powellite (calcium molybdate), biaxially strained by -1% in the (001) plane | MACE-MPA-0 (machine-learned potential) | strain energy 1.275 meV atom⁻¹ | mean in-plane stress (negative in compression) -1.509 GPa
Mo in Im-3m, -0.8% biaxial strain in the (110) plane | PET-OMAD-S (machine-learned potential) | strain energy 2.152 meV atom⁻¹ | mean in-plane stress (negative in compression) -2.928 GPa
Mo3S3Se2Te in Cm, no. 8, biaxially strained by +0.75% in the (001) plane | GFN1-xTB (tight binding) (remark: doubtful: it relaxed to a cell whose proportions differ from the given one's by over 8%) | strain energy 1.016 meV atom⁻¹ | mean in-plane stress (negative in compression) 1.130 GPa
theta-aluminium oxide, under uniaxial strain of -1.5% in the [010] direction, other dimensions fixed | SevenNet-0 (machine-learned potential) | strain energy 2.457 meV atom⁻¹ | σ (uniaxial, tension positive) -5.505 GPa
rock-salt NbC in Fm-3m, +3.6% shear strain between [110] and [001] | PET-OMat-S (machine-learned potential) | strain energy 5.225 meV atom⁻¹ | shear component of the stress tensor 4.298 GPa
Pb3Sn3S4Se2 in P3m1, +1% uniaxial strain along [0001] | DFT-LDA | strain energy 0.401 meV atom⁻¹ | σ (uniaxial, tension positive) 0.501 GPa
Be4Se3O in P-43m, +1% uniaxial strain along [110] | r2SCAN meta-GGA | strain energy 0.760 meV atom⁻¹ | σ (uniaxial, tension positive) 1.709 GPa
CsAuSe3 in C2/c, no. 15, shear strain of +1.2% between the [001] and [010] directions | r2SCAN meta-GGA | strain energy 0.059 meV atom⁻¹ | shear component of the stress tensor 0.045 GPa
MgCd3Te4 in Pmm2, +3.6% shear strain between [001] and [010] | r2SCAN meta-GGA | strain energy 2.752 meV atom⁻¹ | shear component of the stress tensor 0.702 GPa
CoB (cobalt monoboride) in Pnma, no. 62, biaxially strained by +3% in the (010) plane | HSE06 hybrid DFT | strain energy 22.14 meV atom⁻¹ | mean in-plane stress (negative in compression) 15.21 GPa
Al4P3As in P-4m2, no. 115, biaxially strained by +1% in the (001) plane | GFN1-xTB (tight binding) | strain energy 1.282 meV atom⁻¹ | mean in-plane stress (negative in compression) 0.938 GPa
Rb3CuI2 in Immm, no. 71, biaxially strained by +1% in the (001) plane | r2SCAN meta-GGA | strain energy 0.536 meV atom⁻¹ | mean in-plane stress (negative in compression) 0.172 GPa
BaAg2SnS4 in I222, no. 23, -2.4% strain applied along the [010] axis | MACE-MPA-0 (machine-learned potential) | strain energy 1.355 meV atom⁻¹ | σ (uniaxial, tension positive) -0.698 GPa
RbCdClBr2 in P2_1/m, no. 11, +1.5% (001) biaxial strain, out-of-plane dimension fixed | r2SCAN meta-GGA | strain energy 1.664 meV atom⁻¹ | mean in-plane stress (negative in compression) 0.521 GPa
BeAg2GeTe3Se in P1, no. 1, biaxially strained by -1.5% in the (001) plane | r2SCAN meta-GGA | strain energy 2.105 meV atom⁻¹ | mean in-plane stress (negative in compression) -0.845 GPa
Ge5Si3 in Pm, no. 6, biaxially strained by +2.4% in the (001) plane | MACE-MPA-0 (machine-learned potential) | strain energy 12.54 meV atom⁻¹ | mean in-plane stress (negative in compression) 3.622 GPa
MgIn2SeS3 in P1, +3.6% uniaxial strain along [100], other dimensions held | SevenNet-0 (machine-learned potential) | strain energy 4.095 meV atom⁻¹ | σ (uniaxial, tension positive) 1.316 GPa
Zn5S2SeTe2 in Cm, +2% biaxial strain in the (001) plane | r2SCAN+rVV10 | strain energy 5.600 meV atom⁻¹ | mean in-plane stress (negative in compression) 1.897 GPa
cinnabar (mercuric sulfide) in P3_221, no. 154, biaxially strained by -1.5% in the (10-10) plane | MACE-MPA-0+D3(BJ) (machine-learned potential) | strain energy 1.812 meV atom⁻¹ | mean in-plane stress (negative in compression) -0.835 GPa
MgZnO2 in P-4m2, -4.5% biaxial strain in the (001) plane | r2SCAN meta-GGA | strain energy 19.76 meV atom⁻¹ | mean in-plane stress (negative in compression) -6.103 GPa
SiO2 (silicon dioxide) in C2, no. 5, biaxially strained by -1.6% in the (010) plane | SevenNet-0+D3(BJ) (machine-learned potential) | strain energy 1.763 meV atom⁻¹ | mean in-plane stress (negative in compression) -1.198 GPa
AlP (aluminium phosphide) in P4_2/mnm, no. 136, under uniaxial strain of +3% in the [001] direction, other dimensions fixed | r2SCAN meta-GGA | strain energy 9.989 meV atom⁻¹ | σ (uniaxial, tension positive) 4.869 GPa
Zr2N in I4_1/amd, no. 141, biaxially strained by +4.5% in the (001) plane | PET-OMat-S (machine-learned potential) | strain energy 57.56 meV atom⁻¹ | mean in-plane stress (negative in compression) 10.86 GPa
ε-dititanium nitride in P4_2/mnm, no. 136, -1.5% strain applied along the [110] axis | GFN1-xTB (tight binding) | strain energy 0.736 meV atom⁻¹ | σ (uniaxial, tension positive) -1.372 GPa